Si(100)-(2×1) surface with one NH$_2$ and one H per dimer and all NH$_2$ groups aligned on one side of the row, reaction aniline → NHPh* + H* (by N-H scission, opening one of the surface's Si-Si bonds), 1.18 nm² cell, gas at 10 Pa by transition-state theory on ωB97M-V//r²SCAN+rVV10 (remark: r2SCAN+rVV10 missed its lab check on sticking probabilities; the saddle covers only part of the step) → Arrhenius E$_a$ of the reaction from the adsorbed state at 250 °C 1.19 eV, log10(k/s⁻¹) from the adsorbed state at 250 °C -0.3, log10 of the back-reaction rate constant in s⁻¹ at 250 °C -2.2, lg(r$_f$ / s⁻¹) per site, reverse reaction excluded, T = 250 °C -7.3
interfacial Si in the Ru(0001)/β-Si$_3$N$_4$(0001) coincidence-lattice supercell, one solute atom per 1.58 nm², matched at 25:3 surface cells, rotated by 30°, Si3N4 strained by 2.6% and 2.6% by RPBE (remark: the same calculation in r2SCAN missed its lab check; an idealized interface, with no sites tried inside the Si3N4; includes a transfer of charge that parted faces wouldn't have) → ΔW$_{sep}$ per solute atom (Rice-Wang), solute on the Si$_3$N$_4$ fracture surface, negative for embrittlement 1.54 eV
gas-phase oxidative addition of H$_2$O to CuCl to form CuH(OH)Cl by transition-state theory with Eckart tunneling on ωB97M-V//ωB97X-D3(BJ) (remark: this method missed its lab check on rates; needs a change of spin, so may be far slower; may be far slower at low pressure; a path in another spin may be far faster) → log10 k (k in cm³ molecule⁻¹ s⁻¹, 100 °C, triplet path, high-pressure limit) -52.7, log10 k (k in cm³ molecule⁻¹ s⁻¹, 200 °C, triplet path, high-pressure limit) -44.1, log10 k (k in cm³ molecule⁻¹ s⁻¹, 300 °C, triplet path, high-pressure limit) -38.3, log10 k (k in cm³ molecule⁻¹ s⁻¹, 400 °C, triplet path, high-pressure limit) -34.3
Sn/Cu(100) surface alloy with 0.25 ML Sn in the top layer by r²SCAN+rVV10 (remark: the added element's arrangement is assumed) → d-band centre of top-layer Cu with respect to E$_F$ -2.80 eV
gas-phase reaction Al(OEt)3 → Al(OEt)2 + OEt by a collision-limit estimate on r²SCAN-D4//PBE0-D3(BJ) (remark: not checked against measurements) → log10 k$_∞$ (s⁻¹), upper bound, 200 °C -28.4, log10 k$_∞$ (s⁻¹), upper bound, 300 °C -19.7, log10 k$_∞$ (s⁻¹), upper bound, 400 °C -13.6
MoO$_2$Br$_2$(ads) → MoO$_2$Br(ads) + Br(ads) on Mo(110) at a CH$_3$ precoverage of 7.1 nm⁻², 1.12 nm² cell by harmonic transition-state theory on optB88-vdW//rev-vdW-DF2 (remark: the same calculation in rev-vdW-DF2 missed its lab check on clean surfaces' barriers; only an estimate, as no saddle converged; may be too fast, as any rise to the separated fragments isn't counted) → log10(k$_f$/s⁻¹) at 200 °C 6.8, log10(k$_f$/s⁻¹) at 300 °C 7.8, log10(k$_f$/s⁻¹) at 400 °C 8.5, log10 of the reactive uptake coefficient at 300 °C, excluding site blocking by the layer 0.0
gas-phase dissociative ionization e⁻ + GaMe2(iBu) → GaMe2⁺ + iBu + 2 e⁻ by B2GP-PLYP-D3(BJ)//ωB97X-D3(BJ) (remark: not checked against measurements) → thermochemical threshold E$_{th}$(0 K) 8.96 eV
the gas-phase reaction SbH2(OtBu) → SbH + tBuOH by r²SCAN-D4//PBE0-D3(BJ) (remark: not checked against measurements; the products need a change of spin) → enthalpy of activation at 298 K (one step) 177.1 kJ/mol
AlN (aluminum nitride) (P6$_3$mc), threading edge dislocation (TED), Burgers vector 1/3⟨11-20⟩, line along [0001], glide plane (1-100), core structure: 5/7 ring, dipole array with cores 18 Å apart by r2SCAN (remark: the same calculation in HSE06 missed its lab check) → highest occupied electronic state referenced to the bulk valence band edge (bulk E$_g$ = 4.91 eV) 2.70 eV, E$_{LUMO}$ − E$_{VBM}$(bulk) (bulk E$_g$ = 4.91 eV) 4.63 eV
MoO2Cl2 adsorbed on Si-terminated hexagonal MoSi2(10-11) by r²SCAN+rVV10//rev-vdW-DF2 (remark: the same calculation in rev-vdW-DF2 missed its lab check on binding energies) → harmonic Gibbs free energy of adsorption at 10 Pa and 200 °C -2.36 eV, harmonic Gibbs free energy of adsorption at 10 Pa and 300 °C -2.08 eV, harmonic Gibbs free energy of adsorption at 10 Pa and 400 °C -1.79 eV
InRhLu (Pnma), r2SCAN structure, axes b < a < c by r²SCAN+SOC → areal ballistic conductance for transport normal to the (111) plane 0.498 ×10¹⁵ S/m²
isolated Ga⁰–Rh⁰ atom pair, lowest electronic state found, spin-unrestricted by scalar-relativistic LDA (remark: unlike r2SCAN's) → 2M_S at R = 0.3 Å 2
Si$_2$ON$_2$ (disilicon dinitride oxide) (Cmc2$_1$), Au at the Si position (Au$_{Si}$) by DD-RSH-CAM (remark: spin-orbit coupling matters here, and is left out; less sure for a partly filled d or f shell; the host's gap may be too wide) → E(+1/0) - E$_{VBM}$ 1.41 eV, donor ionization energy (+1/0) 6.70 eV, acceptor ionization energy (0/−1) 2.58 eV, E$_{CBM}$ - E(0/−1) 5.53 eV, E(−1/−2) - E$_{VBM}$ 4.09 eV, E$_{CBM}$ - E(−1/−2) 4.02 eV
bare RuAl(110) surface, C atom (in C8H12Pt; bonded to 3 H and C) of reacted Pt(MeCp)Me3 (split into C8H12Pt (on Al and Ru), CH3 (on Al and Ru) and H (on Ru)), coverage 1.00 per nm² by PBEsol ΔSCF on r²SCAN+rVV10 geometries (remark: its lab check passed, but had no case like this; other products may be lower) → E$_B$(C 1s) (E$_F$ = 0, calibrated to one experimental line) 284.50 eV
InMgLi$_2$ (Fm-3m), r2SCAN structure by PBEsol + Boltzmann transport with a constant mean free path (remark: the same calculation in r2SCAN missed its lab check) → apparent carrier concentration from the magnitude of the mean Hall coefficient at 295 K 6.42 ×10²² cm⁻³, Hall mobility at 295 K normalized to a 1 nm mean free path 0.855 cm²/Vs
a free-standing (100) film of 8 cation layers cut from rock salt (Fm-3m) MgO, at +2% biaxial strain, bare by r²SCAN+rVV10 (remark: the same calculation in HSE06 missed its lab check; the k-mesh can miss a band edge) → ionization energy from the bulk VBM averaged over both surfaces 5.45 eV
HfZrO4 (Pc), interstitial H next to interstitial O, polar orthorhombic phase, Hf and Zr in alternate (001) planes, charge +1, at a 3-fold site of O, C1 symmetry, local vibrational mode: the 3rd highest of 4, a bend or wag of H across its bond to O by r2SCAN → KE(defect H)/KE(mode) 0.90, normalized kinetic energy distribution (KED) weight in the mode for a neighboring O atom 0.97 Å away from the defect's H 0.06
polar Pca2₁ phase of ZrO$_2$ with 6.25 cat.% Nd and compensating vacancies on 1.56% of O sites, (111) film at 0% biaxial strain, one quasi-random Zr30Nd2O63 cell, single domain, axis 1 the long one and 3 along the polarization as counted from fluorite by LDA (remark: not checked against measurements) → elastic constant C$_{44}$ 80 GPa, elastic constant C$_{55}$ 80 GPa, elastic constant C$_{66}$ 111 GPa
the gas-phase reaction AlBr3(CO) → AlBr3 + CO by PBE0-D3(BJ) (remark: this method missed its lab check) → bond dissociation enthalpy (BDE) at 298 K 53.2 kJ/mol, entropy of reaction at 298 K and 1 bar 137 J/(mol K)
low-density a-InGaZnO$_4$ (ρ = 5.24 g/cm³), O atom (bonded to 1 In and 2 Ga; 3.29 Å from the defect) at an O vacancy (charge +2; the missing O was bonded to 2 Ga and 1 Zn; nearest metals Ga at 2.3 Å, Ga at 2.8 Å, Zn at 3.4 Å and In at 4.0 Å) by r2SCAN (remark: such values missed their lab check; a learned potential made the glass) → oxygen-17 quadrupolar coupling C_Q 4.63 MHz, EFG asymmetry parameter η 0.83
single Mo adatom on the Ta(110) surface whose outermost layer is one-quarter Ir by PBEsol (remark: the same calculation in r2SCAN+rVV10 missed its lab check on metal adatoms; the added element's arrangement is assumed) → adatom adsorption energy E$_{ads}$ (gas-phase atom as zero, negative if bound) -5.889 eV
gaseous tetrakis(dimethylamino)germane (Ge(NMe2)4), C atom (bonded to 3 H and N; one of 8 alike), isolated molecule by RPBE ΔSCF on r²SCAN+rVV10 geometries → vacuum-referenced C 1s core-level binding energy calibrated against one experimental peak 290.90 eV, ΔBE(C 1s) vs. gas-phase CH$_4$ (reference C bonded to 4 H) 0.06 eV
zinc-blende gallium antimonide, B at the Ga position (B$_{Ga}$), neutral, 1e20 defects/cm³, 300 K, relaxation-time approximation by HSE06 (partly with r²SCAN force constants) + T-matrix and Boltzmann transport (remark: the same calculation in r2SCAN missed its lab check) → 50% accumulation frequency of the lattice thermal conductivity 1.1 THz, phonon mean free path at 50% cumulative thermal conductivity 640 nm
gaseous Ta(NtBu)F3, name: (tert-butylimido)trifluorotantalum by binary-encounter-Bethe (BEB) theory on Hartree-Fock orbitals with an ωB97M-V threshold (remark: not checked against measurements; Hartree-Fock's electronic state may differ from DFT's) → 70 eV total electron ionisation (EI) cross-section 17.9 Å², 100 eV total electron ionisation (EI) cross-section 18.1 Å², 200 eV total electron ionisation (EI) cross-section 15.3 Å², 500 eV total electron ionisation (EI) cross-section 9.44 Å², 1000 eV total electron ionisation (EI) cross-section 5.85 Å²